Computed values

PET-OMAD-S (machine-learned potential) gives Li4ClF3 (Pm-3m) (remark: doubtful: the cell and its end members may not have kept one structure) an enthalpy of mixing ΔH_mix from the Fm-3m end members LiF and LiCl of 159.8 meV atom⁻¹.

PET-OMAD-S (machine-learned potential) predicts that Li2ClF (No. 123) (remark: doubtful: the cell and its end members may not have kept one structure) has an enthalpy of mixing ΔH_mix from the Fm-3m end members LiF and LiCl of 170.5 meV atom⁻¹.